Calculated properties

Q: What does DFT-LDA give for a (110)-oriented surface of Sn2GeSi2 (C2/m, monoclinic) (slab thickness 8.2 Å, H-passivated)?
A: The electron affinity is 3.31 eV.

Task: estimate the DFT (PBEsol) result for Ca3Ag2Ge4 (C2/m).
Answer: density of states within about 0.2 eV of the Fermi level 0.387 states/eV per atom

Q: What does r2SCAN meta-GGA give for the neutral v_Na defect in CsRbNa2S2 (P4mm, tetragonal) (48-atom cell, chemical potentials of the pure elements)?
A: The defect formation energy is 3.04 eV.

Q: What does N12 give for the (100) surface of In2GaAlTe4 (I-42m) (8.3 Å film)?
A: The ionization potential is 4.92 eV.

Task: estimate the r2SCAN meta-GGA result for the Mg_Ca defect in CaCu3S3 (R-3, rhombohedral) (1/4 substitution).
Answer: lattice constant a 6.583 Å, lattice constant c 19.60 Å, mean distance from the doped site to its 6 nearest neighbours 2.694 Å and change in volume per atom -2.048 %

Task: estimate the HSE06 hybrid DFT result for a (111)-oriented surface of EuPd3 (Pm-3m, cubic) (t_film = 9.5 Å).
Answer: density of states within about 0.2 eV of the Fermi level 0.362 states/eV per atom, spin polarisation near the Fermi level 33.08 % and largest spin moment on one atom 6.940 μB

Q: What does HSE06 hybrid DFT give for a neutral Cr vacancy in HfCrAl4 (Pmma) (24-atom cell)?
A: The density of states within about 0.4 eV of the Fermi level is 0.351 states/eV per atom, the spin polarisation near the Fermi level is 2.41 %, the net spin moment of the cell is 8.164 μB and the largest spin moment on one atom is 2.994 μB.

Task: estimate the r2SCAN meta-GGA result for SnGeSi4 (P-3m1, trigonal).
Answer: density of states within about 0.4 eV of the Fermi level 0.086 states/eV per atom

Q: What does revTPSS give for Sn4Se4S (Cm, monoclinic) (remark: doubtful: it includes the strain energy of another functional's geometry)?
A: The energy of mixing from Sn4S5 and Sn4Se5 in the I4/m structure is 2.677 meV/atom.

Q: What does PET-OMat-S (machine-learned potential) give for Hf3ZrCo4Ni4Zn4 (P-43m)?
A: The volume is 13.8 Å³ per atom.

Task: estimate the r2SCAN meta-GGA result for a (0001)-oriented surface of Mo3InS3 (P6_3/m, hexagonal) (t_film = 8.8 Å).
Answer: work function 4.56 eV

Q: What does HSE06 hybrid DFT give for a (010)-oriented surface of PbSn2Te3 (Immm, orthorhombic) (t_film = 12.7 Å)?
A: The mean distance to the nearest neighbour is 2.978 Å, the distance between the film's outermost nuclei is 9.728 Å and the shortest distance between two atoms is 2.942 Å.

Q: What does r2SCAN meta-GGA give for the Hf_Nb defect in Mg2ScNbO6 (R3, rhombohedral) (1/4 substitution)?
A: The lattice constant a is 5.214 Å, the lattice constant c is 14.10 Å, the mean distance from the doped site to its 6 nearest neighbours is 2.086 Å and the change in volume per atom is 0.857 %.

Task: estimate the HSE06 hybrid DFT result for the neutral Ga_Ba defect in Ba2Pt4Ga3Sb (C222, orthorhombic) (30-atom cell, chemical potentials of the pure elements) (remark: doubtful: it includes the strain energy of another functional's geometry).
Answer: defect formation energy 3.18 eV

Task: estimate the r2SCAN meta-GGA result for W3Cu2Al4 (C2/m, monoclinic).
Answer: density of states within about 0.4 eV of the Fermi level 0.585 states/eV per atom

Q: What does WC give for BaNCOI (Pnma, orthorhombic)?
A: The computed smallest direct gap is 4.434 eV.